Calculated properties

We ran r²SCAN + T-matrix and Boltzmann transport on In-site Ga (Ga_In) in bixbyite In2O3 (S6-symmetric In site, charge +2, no free-carrier scattering, 1e20 defects/cm³) (remark: this method missed its lab check on dopants that give free carriers; the defect's scattering is probably a little low; rough, as an atom is too loosely held to be harmonic) and found that its κ_L reduction at 300 K is 32 % and its increase in thermal resistivity at 300 K is 35 m K/kW.